Simulation summary

| crystal | symmetry | case | functional | remark | result |
|---|---|---|---|---|---|
| monoclinic hafnium dioxide | #14 | N dopant on an O site, 3-fold Hf-coordinated O site, mean distance 2.08 Å, total magnetic moment 0 μB for q = +1 and 1 μB for q = 0 | HSE06 | one charge is never the lowest (negative U); a lower electronic state was found; one vibration describes it poorly; such values missed their lab check | Huang–Rhys factor in charge state +1, starting from the geometry of charge state 0 32; effective phonon frequency ħΩ for charge state +1 in the +1/0 configuration coordinate diagram 68 meV; effective phonon frequency ħΩ for charge state 0 in the +1/0 configuration coordinate diagram 36 meV |
| Ti-alloyed polar Pca2₁ ZrO2 with Ti on 6.25% of cation sites | - | (001) film, εxx = εyy = +2%, single SQS cell (Zr30Ti2O64) | LDA | not checked against measurements | calculated VBM–CBM gap (counting any defect levels) 3.06 eV |
| InGaZnO4 in the amorphous phase | - | O atom (bonded to 1 In, 2 Ga and 1 Zn; 3.65 Å from the defect) at an O vacancy holding two H (charge +2; as one H on metal and a hydroxyl; the missing O was bonded to 1 Ga and 3 Zn; nearest metals Zn at 1.8 Å, Zn at 1.9 Å, Zn at 2.7 Å, Ga at 3.1 Å and In at 3.4 Å) | r²SCAN | such values missed their lab check; a learned potential made the glass | C_Q (e²qQ/h) of ¹⁷O 3.11 MHz; EFG asymmetry parameter η 0.29 |
| pristine W(110) | - | surface W atom (bonded to 10 W, and to 3 C of the adsorbate; 0.1 Å above the adsorbate-free surface's top heavy atom) beside intact adsorbed aniline, adsorbed at an areal density of 0.88/nm² | r²SCAN on r²SCAN+rVV10 geometries | - | Bader charge on W in the ground state 0.32 e; Bader charge of W with the core hole (hole charge included) -0.28 e |
| the reaction PO* → O* + P* on Si-terminated CoSi2(111) | - | - | RPBE//rev-vdW-DF2 | - | ETS − EIS, with the adsorbed reactant as initial state 0.91 eV |
| hydrogenated amorphous carbon (a-C:H) with 36% H (modelled as C96H54) | - | one Xe atom, at one cell's bottleneck, in a ring of 21 C atoms, centred 1.62 Å from the nearest atom of the undisturbed glass, closest contact Xe to H 2.14 Å | r²SCAN+rVV10 | not checked against measurements; the glass is a bond-switching model | activation energy for permeation, from the gas phase to the top of the easiest path through the glass 4.22 eV; migration barrier from the lowest-energy site to the highest saddle point on the most favorable path through the glass 3.05 eV; ΔZPE (permeation barrier) 0.02 eV |
| clean Si(001)-2×1 | - | reaction AsH3(g) → AsH2* + H* (dissociative adsorption) at facing atoms of two dimer rows (bare Si and bare Si), 2.36 nm² cell | RPBE//r²SCAN+rVV10 | not checked against measurements; a state with two lone dangling bonds may have a lower, spin-polarized form | overall reaction energy, from the separated reactants to the product -1.48 eV |
| carbon-depositing step CHC* → CH* + C* on the (211) face of rhodium | - | - | RPBE//rev-vdW-DF2 | not checked against measurements | surface reaction energy ΔE, each adsorbate in its own cell 0.09 eV |
| SiO2 (amorphous, dried, strained exposed Si, 1.4 free OH/nm²) | - | reaction MoCl5 → MoCl4* + Cl* at a full inhibitor layer of aniline (bound by aniline → C6H6N* + H*; 1.4 per nm²), 1.45 nm² periodic slab, gas held at 10 Pa | transition-state theory on r²SCAN+rVV10 | not checked against measurements; one patch of a glass that a learned potential made; the slab has a lower form; with estimated vibrations | Arrhenius activation energy referenced to the adsorbed state at 400 °C 1.55 eV; log10(ν / s⁻¹) of the reaction out of the adsorbed state at 400 °C 13.2; log10(k/s⁻¹) from the adsorbed state at 400 °C 1.6; log10 of the backward rate constant (s⁻¹) at 400 °C 3.5; log10(forward TOF / s⁻¹) at 400 °C, without the back reaction -4.1 |
| Ru(C6H6)(ads) → Ru(ads) + C6H6(ads) on Ru(0001) | - | - | rev-vdW-DF2 | this method missed its lab check; DFT didn't follow the whole path | ETS − EIS, with the adsorbed reactant as initial state 0.63 eV |
| IrF* dissociation to Ir* and F* on the Ir(111) surface | - | - | optB88-vdW//rev-vdW-DF2 | this method puts whole depositions too far uphill | surface reaction energy ΔE, each adsorbate in its own cell 1.34 eV |
| bare Mo(110) surface | - | tricarbonyl(trimethylenemethane)ruthenium adsorbed, slab cell with a surface area of 1.12 nm² | transition-state theory on r²SCAN+rVV10 | the adsorbed molecule has a nearly broken bond | molecular desorption activation energy from the local Arrhenius slope at 250 °C 5.88 eV; lg(A/s⁻¹) for desorption of the undissociated molecule, T = 250 °C 20.3; log10 of the molecular desorption rate constant in s⁻¹ at 150 °C -49.7; log10 of the molecular desorption rate constant in s⁻¹ at 250 °C -36.3; log10 of the molecular desorption rate constant in s⁻¹ at 350 °C -27.3; log10 of the molecular desorption rate constant in s⁻¹ at 450 °C -20.8 |
| the gas-phase ion-pair formation e⁻ + NCl → N⁺ + Cl⁻ + e⁻ | - | - | r²SCAN-D4//ωB97X-D3(BJ) | not checked against measurements | thermochemical reaction threshold ΔE(0 K) 14.25 eV |
| (Li, Al)-codoped w-ZnO with Li on 8.33% and Al on 8.33% of cation sites | - | zero stress, one Zn40Li4Al4O48 special quasirandom structure (SQS) | r²SCAN+rVV10 | - | mean basal-plane Born effective charge of Zn (⊥ c) 2.05 e; mean Z*∥(Zn), parallel to c 2.09 e; mean basal-plane Born effective charge of Li (⊥ c) 1.02 e; mean Z*∥(Li), parallel to c 1.06 e; mean basal-plane Born effective charge of Al (⊥ c) 2.70 e; mean Z*∥(Al), parallel to c 2.72 e |
| Mn solute at the Cu Σ5(310)[001] STGB (fcc) | - | substitutional solute on the Cu site, 4.95 atoms nm⁻² | LDA + Landauer transport | the same calculation in r2SCAN missed its lab check on pure metals' clean boundaries; the functionals differ widely on the added resistance; what a magnetic solute adds depends strongly on the functional; may not be converged | RA of the spin-up channel alone 0.350 fΩ m²; specific resistance of the spin-down channel 0.711 fΩ m² |
| gallium(III) phosphide | - | - | r²SCAN | - | highest bulk phonon frequency in the 216-atom supercell without LO–TO splitting 398 cm⁻¹ |
| amorphous indium gallium zinc oxide with an atomic ratio of In:Ga:Zn = 2:1:1 | - | O atom (bonded to 2 In and 1 Ga at 1.90 to 2.11 Å), no defects, quench #5 | LAK on r²SCAN geometries | such values missed their lab check; a learned potential made the glass | C_Q (e²qQ/h) of ¹⁷O 4.45 MHz |
| Gd-doped antipolar orthorhombic Pbca Hf0.5Zr0.5O2 with 6.25% Gd on the cation sites and 1.56% charge-compensating O vacancies on the O sites | - | film constrained in plane to the (111) net of the polar phase, biaxially strained by +3%, own lowest-energy orientation, alloy modeled by one Hf15Zr15Gd2O63 SQS | r²SCAN | not checked against measurements; 4f levels left out | calculated VBM–CBM gap (counting any defect levels) 4.34 eV |
| Al2SiO5 glass | - | one N2 molecule, bottleneck in one glass model, ring made of 2 Al, 3 Si and 5 O atoms, centred 1.59 Å from the nearest unperturbed host atom, closest guest–host contact N–Al at 2.05 Å | transition-state theory on r²SCAN+rVV10 | not checked against measurements; a learned potential made the glass; uncertain by an order of magnitude or more; a real film may be far more permeable | log10 P at 25 °C for that cell (dilute-gas permeability P in mol/(m·s·Pa)) -74.1; log10 P at 200 °C for that cell (dilute-gas permeability P in mol/(m·s·Pa)) -52.7; log10 P at 400 °C for that cell (dilute-gas permeability P in mol/(m·s·Pa)) -41.7; log10 P at 900 °C for that cell (dilute-gas permeability P in mol/(m·s·Pa)) -30.6 |
| copper dialuminide | #140 | (100) surface, outer planes as cut: Al2/Cu2/Al2/Al2 at depths of 0.0/1.0/1.9/3.0 Å, axes: 6.0 × 6.0 × 4.9 Å | r²SCAN+rVV10//rev-vdW-DF2 | not checked against measurements; in this method the crystal is unstable against its neighbouring phases | specific surface energy 1.65 J/m² |
| O atom loss from gaseous CrO2(NH2)2 to form CrO(NH2)2 | - | - | PBE0-D3(BJ)//ωB97X-D3(BJ) | not checked against measurements; the double hybrid and the other functionals disagree; a structure keeps a stray imaginary mode | ΔE_diss(0 K) 4.39 eV |
| Cl at O's lattice site in an m-HfO2(010) stack between Pt(111) electrodes | - | d = 2.1 Å from the electrode's outermost plane, interface 1, 2 Hf + 1 Pt coordination, 9.4×10¹³ cm^-2 | r²SCAN | one site in one model; not checked against measurements | formation energy at the Fermi energy of the electrode, using Cl2 and O2 molecules as chemical potential references 1.50 eV |
| SiN(CH3)2* + H* → HN(CH3)2* + Si* step on the Co/Si-terminated (100) facet of CoSi | - | - | RPBE//rev-vdW-DF2 | not checked against measurements | surface reaction energy ΔE, each adsorbate in its own cell -0.50 eV |
| platinum dialuminide | #225 | Cl_i diffusion, in 1 bar HCl + 1 bar H2, dilute limit assumed, compound phases excluded | PBEsol + harmonic transition-state theory on rescaled r²SCAN geometries and vibrations | not checked against measurements; a lower, broken-up form of the interstitial isn't counted; an unconverged hop may be higher; the barrier differs much at the rougher settings that chose the path | log₁₀[Φ/(atoms m⁻¹ s⁻¹)] at 100 °C -27.8; log₁₀[Φ/(atoms m⁻¹ s⁻¹)] at 400 °C -7.4; log₁₀[Φ/(atoms m⁻¹ s⁻¹)] at 800 °C 2.1 |